First-principles data

r2SCAN+rVV10 gives the ligand transfer F* + SiCl2(CH3)2 → Cl* + SiFCl(CH3)2, which hands Cl to a top Al atom (originally bonded to 2 O and 2 F) on fluorinated α-Al2O3(0001), with 10.2 F per nm² (1.37 nm² cell) (remark: the starting site has a lower form) a Cl-Al distance at the transition state (a bond that the reaction forms) of 2.18 Å, a Si-F distance at the transition state (a bond that the reaction forms) of 1.97 Å, a Si-Cl distance at the transition state (a bond that the reaction breaks) of 2.68 Å, a F-Al distance at the transition state (a bond that the reaction breaks) of 1.76 Å and a lower bound on the transition state's imaginary frequency of 129 cm-1.
r2SCAN+rVV10 gives the ligand transfer F* + SiCl2(CH3)2 → Cl* + SiFCl(CH3)2, which hands Cl to a top Al atom (originally bonded to 5 F) on five-coordinate site of α-AlF3(01-12) (1.92 nm² surface cell) a Cl-Al distance at the transition state (a bond that the reaction forms) of 2.84 Å, a Si-F distance at the transition state (a bond that the reaction forms) of 2.41 Å, a Si-Cl distance at the transition state (a bond that the reaction breaks) of 2.14 Å and a lower bound on the transition state's imaginary frequency of 56 cm-1.